Calculated properties

compound & case & theory & substitutional energy [eV] \\
\hline
pilsenite (Bi4Te3) & Be dopant on a Bi site (3-fold site), 1 in 16 & MACE-MPA-0+D3(BJ) (machine-learned potential) & 2.0 \\